Computed values

Calculations on Ca4SiGe3 (No. 8) (in the Sr4SiGe3 lattice) with HSE06 yield a calculated band gap of 0.00 eV.
With MACE-MPA-0 (machine-learned potential), we obtain for K2LiCuPbO4 (No. 8) a lowest optical phonon at the zone centre (negative if imaginary) of 49.85 cm⁻¹.